Calculated properties

HfPd8In2 (C2/m) / r²SCAN / real part of the relative permittivity at 633 nm: -3.1 / imaginary permittivity ε″ at 633 nm: 20
Ti$_{4}$SnSb (I4mm, tetragonal) / r²SCAN / D$_{calc}$: 6.28 g/cc
Au$_{4}$Zn$_{3}$Al (I4/mmm, tetragonal) / r²SCAN / absorptive part of the interband relative permittivity at 0.5 eV: 34 / absorptive part of the interband relative permittivity at 0.75 eV: 24 / absorptive part of the interband relative permittivity at 1 eV: 17 / absorptive part of the interband relative permittivity at 1.25 eV: 11 / absorptive part of the interband relative permittivity at 1.5 eV: 15 / absorptive part of the interband relative permittivity at 2 eV: 20
YCuO3 (P63cm) / r²SCAN / average Y Bader charge: 2.26 e / average Cu Bader charge: 1.30 e / average O Bader charge: -1.19 e
MnH₂P₄O₁₂ (P2₁/c, #14) / r²SCAN+U / hole effective mass along [100]: 20 mₑ
YbSnF$_{6}$ (R-3, rhombohedral) / r²SCAN / DOS(E$_{F}$) (with SOC): 0.58 per eV per atom
beta-SiB$_{3}$ / r²SCAN / shear modulus μ: 139 GPa / elastic modulus: 325 GPa / Poisson coefficient: 0.17 / D$_{calc}$: 2.47 g/cc / inverse volume compressibility: 162 GPa / universal elastic anisotropy (A$_{U}$): 0.06; vs experiment: density 2.52 g/cm³ (orthorhombic)
BaGeSe3 (P21/c) / r²SCAN+rVV10 / calculated energy band gap: 1.93 eV
Ca$_{3}$MnI$_{8}$ (R-3m, rhombohedral) / r²SCAN+U+rVV10 / average spin moment m$_{s}$ per Mn site including the moments it induces: 5 μ_B
Sc$_{2}$HfRh$_{3}$Si$_{3}$ (Amm2, orthorhombic) / r²SCAN / intensity reflection coefficient at 450 nm: 47 % / intensity reflection coefficient at 550 nm: 46 % / intensity reflection coefficient at 633 nm: 47 % / intensity reflection coefficient at 650 nm: 48 %
Ba3CrHf2O9 (C2/m) / r²SCAN+U / average spin moment m$_{s}$ per Cr site including the moments it induces: 2 μ_B
La5Ir2Sn2 (Cmce), 119Sn Mössbauer spectrum / r²SCAN / isomer shift at Sn nuclei (CaSnO$_{3}$ or SnO$_{2}$ standard): 2.15 mm/s / nuclear quadrupole splitting of Sn: -2.08 mm/s / tin electric field gradient (V$_{zz}$): 24.9 ×10²¹ V/m² / EFG asymmetry parameter η at the Sn site: 0.19